Simulation summary

| Formula | Symmetry | System | Functional | Remark | Result |
|---|---|---|---|---|---|
| Ba2SrWO6 | R-3 | H_i center | r2SCAN with HSE06 band edges | - | E(+/0) - E_VBM 3.90 eV; E_CBM - E(+/0) 0.54 eV |
| SrB2O4 | Pbcn | Si on B's site | DD-RSH-CAM | - | E(+/−) - E_VBM 6.51 eV; E_CBM - E(+/−) 2.87 eV |
| 3C-SiC | F-43m | La on Si's site | HSE06 | - | E(0/−) - E_VBM 1.35 eV; E_CBM - E(0/−) 0.88 eV |
| B3 ZnO | - | Cu_Zn center | HSE06 | - | E(+/0) - E_VBM 0.19 eV; E_CBM - E(+/0) 2.21 eV |
| Mg2OSe | Pmmn | H_i center | HSE06 | - | E(+/−) - E_VBM 2.22 eV; E_CBM - E(+/−) 1.35 eV |
| ordered Hf0.5Zr0.5O2 | Pc | Mg_Hf–Al_Hf center, ordered alloy structure | r2SCAN | the host may rearrange around Al_Hf–Mg_Hf(-1) | E(−/3−) - E_VBM 0.94 eV |
| Sc2TeSe2 | Immm | Mg_Sc center | r2SCAN+rVV10 with HSE06 band edges | - | E(0/−) - E_VBM 0.01 eV; E_CBM - E(0/−) 1.33 eV |
| CdZnS2 | Pna21 | Al on Zn's site | r2SCAN with HSE06 band edges | - | E(+/0) - E_VBM 2.65 eV; E_CBM - E(+/0) 0.03 eV |
| K2ZrSi3O9 | P63/m | Al_Si center | HSE06 | further charges may be stable | E(0/−) - E_VBM 1.10 eV; E_CBM - E(0/−) 5.58 eV |
| Sr2MgAs2 | Cmc21 | La_Sr center, 4a (0, 0.04, 0) | HSE06 | further charges may be stable | E(+/0) - E_VBM 1.82 eV; E_CBM - E(+/0) 0.03 eV |
| HgZn2Se3 | Cc | Se_Zn center, 4a (0.0, 0.42, 0.0) | r2SCAN+rVV10 with HSE06 band edges | - | E(2+/+) - E_VBM 0.18 eV; E_CBM - E(2+/+) 1.25 eV; E(+/0) - E_VBM 0.54 eV; E_CBM - E(+/0) 0.90 eV; E(0/2−) - E_VBM 1.32 eV; E_CBM - E(0/2−) 0.11 eV |
| Ba2CaC6O6N6 | R-3 | V_N center | HSE06 | further charges may be stable | E(+/0) - E_VBM 3.23 eV; E_CBM - E(+/0) 2.80 eV; E(0/−) - E_VBM 4.33 eV; E_CBM - E(0/−) 1.70 eV |